Calculated properties

- β-Ga2O3 (C2/m) with Ta on 8.33% of the Ga sites (3.2×10²¹ cm⁻³), periodic array of neutral dopants, site beside 6 O, at the undoped r2SCAN lattice, no spin-orbit coupling: TASK on r2SCAN geometries (remark: not checked against measurements; dopant states pin the Fermi level, so the carrier count is an estimate) mean energy of the minority-spin Ta d level in the conduction band (above the valence band edge) 7.36 eV, bottom of the minority-spin Ta d level in the conduction band (above the valence band edge) 6.91 eV, top of the minority-spin Ta d level in the conduction band (above the valence band edge) 8.06 eV, filling of the minority-spin Ta d level in the conduction band 0.0 %, share on Ta of the minority-spin Ta d level in the conduction band 58 %